Computed values

beta-Ga2O3, gallium vacancy paired with interstitial hydrogen, at the Ga site with 4 O neighbors (average distance 1.84 Å), spin moment 2 μB in the +2 charge state and 1 μB in the +1 charge state
functional: HSE06
remark: the same atoms are lower as another defect; one vibration describes it poorly; such values missed their lab check
Huang–Rhys factor S for relaxation in charge state +2 from the geometry of charge state +1: 56
effective phonon energy ħΩ in charge state +2, along the +2/+1 configuration coordinate: 22 meV
Huang–Rhys factor S for relaxation in charge state +1 from the geometry of charge state +2: 79
effective phonon energy ħΩ in charge state +1, along the +2/+1 configuration coordinate: 31 meV

β-Si3N4 (space group P63/m, no. 176), carbon incorporated on the silicon sublattice, spin state with total moment 0 μB for defect charge -2 and 1 μB for defect charge -3
functional: r2SCAN
remark: one charge is never the lowest (negative U); one vibration describes it poorly; such values missed their lab check
Huang–Rhys factor S for relaxation in charge state -2 from the geometry of charge state -3: 25
effective phonon energy ħΩ in charge state -2, along the -2/-3 configuration coordinate: 57 meV
effective phonon energy ħΩ in charge state -3, along the -2/-3 configuration coordinate: 53 meV
full width at half maximum of the emission band at 0 K for hole capture at charge -3: 0.42 eV

cubic Y2O3 (space group Ia-3), Ni on Y's site, on the Y site with 6 O neighbours at a mean 2.28 Å, net spin 2 μB at charge -1 and 1 μB at charge -2, in a metastable form at charge -1
functional: HISS
remark: one vibration describes it poorly; such values missed their lab check
Huang–Rhys factor S for relaxation in charge state -1 from the geometry of charge state -2: 75
effective phonon energy ħΩ in charge state -1, along the -1/-2 configuration coordinate: 19 meV
Huang–Rhys factor S for relaxation in charge state -2 from the geometry of charge state -1: 69
effective phonon energy ħΩ in charge state -2, along the -1/-2 configuration coordinate: 22 meV

anatase TiO2, nitrogen incorporated on the oxygen sublattice, M_tot = 1 μ_B at q = +2, M_tot = 0 μ_B at q = +1, metastable state at q = +1
functional: r2SCAN
remark: one charge is never the lowest (negative U); it has rearranged away from the named sites; a lower electronic state was found; one vibration describes it poorly; such values missed their lab check
Huang–Rhys factor S for relaxation in charge state +2 from the geometry of charge state +1: 51
effective phonon energy ħΩ in charge state +2, along the +2/+1 configuration coordinate: 20 meV
Huang–Rhys factor S for relaxation in charge state +1 from the geometry of charge state +2: 25
effective phonon energy ħΩ in charge state +1, along the +2/+1 configuration coordinate: 35 meV

hexagonal La2O3 (space group P-3m1), Sn on La's site, net spin 0 μB at charge -1 and 1 μB at charge -2, in a metastable form at charge -1
functional: DD-r²SCAN
remark: one charge is never the lowest (negative U); one vibration describes it poorly; from an extrapolated curve; such values missed their lab check
Huang–Rhys factor S for relaxation in charge state -2 from the geometry of charge state -1: 96

rutile SnO2 (space group P42/mnm), N on O's site, net spin 1 μB at charge +4 and 2 μB at charge +3, in a metastable form at charge +4
functional: DD-r²SCAN
remark: it has rearranged away from the named sites; the same atoms are lower as another defect; one charge is never the lowest (negative U); an unsure charge correction; one vibration describes it poorly; from an extrapolated curve; such values missed their lab check
Huang–Rhys factor S for relaxation in charge state +4 from the geometry of charge state +3: 35
Huang–Rhys factor S for relaxation in charge state +3 from the geometry of charge state +4: 140

α-Al2O3, nitrogen incorporated on the oxygen sublattice, spin state with total moment 0 μB for defect charge +1 and 1 μB for defect charge 0
functional: DD-r²SCAN
remark: the spin is unsure; a lower electronic state was found; one vibration describes it poorly; such values missed their lab check
Huang–Rhys factor S for relaxation in charge state +1 from the geometry of charge state 0: 28
effective phonon energy ħΩ in charge state +1, along the +1/0 configuration coordinate: 71 meV
Huang–Rhys factor S for relaxation in charge state 0 from the geometry of charge state +1: 97
effective phonon energy ħΩ in charge state 0, along the +1/0 configuration coordinate: 54 meV
0 K emission peak width (FWHM) for capture of a CBM electron by the +1 charge state: 1.37 eV

wurtzite GaN (space group P63mc), F on N's site next to S on N's site, net spin 0 μB at charge +3 and 1 μB at charge +2, in a metastable form at charge +3
functional: r2SCAN
remark: one charge is never the lowest (negative U); the pair isn't bound at some charges; one vibration describes it poorly; such values missed their lab check
Huang–Rhys factor S for relaxation in charge state +3 from the geometry of charge state +2: 49
effective phonon energy ħΩ in charge state +3, along the +3/+2 configuration coordinate: 26 meV
effective phonon energy ħΩ in charge state +2, along the +3/+2 configuration coordinate: 28 meV